Within r2SCAN+rVV10, Pb18ZrTiO22(101) surface (I4, No. 79) (remark: may be polar) is found to have a surface energy per unit area of 0.71 J/m².

A (100) slab of silver gallium oxide (AgGaO2) (Pna21, No. 33) was studied in r2SCAN, where its surface energy per unit area equals 0.99 J/m².

Zn3TeS2(100) surface (I-4m2, No. 119) was studied in r2SCAN+rVV10, where its surface energy per unit area equals 0.51 J/m².

Within r2SCAN, the (111) surface of Rh2HfSn (I4/mmm) is found to have a surface energy per unit area of 1.72 J/m².

The (001) surface of SnSi3 (P-4m2) was studied in r2SCAN+rVV10 (remark: may be polar), where its surface energy per unit area equals 1.19 J/m².

Within r2SCAN, the (201) surface of Cr3Ir7 (C2/m) is found to have a surface energy per unit area of 3.15 J/m².

The (010) surface of Zr2Ni2Si3 (Cmcm) (no spin) was studied in r2SCAN, where its surface energy per unit area equals 1.45 J/m².

Within r2SCAN+rVV10, Y12Sn5S28(001) surface (P1, No. 1) (remark: may be polar) is found to have a surface energy per unit area of 0.79 J/m².

Within r2SCAN+rVV10, In2Zr3Te6(10-1) surface (C2/m, No. 12) is found to have a surface energy per unit area of 0.37 J/m².

Within r2SCAN, TiTa2B2(100) surface (P4/mbm, No. 127) is found to have a surface energy per unit area of 3.27 J/m².

The (001) surface of NbBrCl4 (P-1) was studied in r2SCAN+rVV10, where its surface energy per unit area equals 0.12 J/m².

The (221) surface of A15 Nb3Os (Pm-3n) was studied in r2SCAN, where its surface energy per unit area equals 2.96 J/m².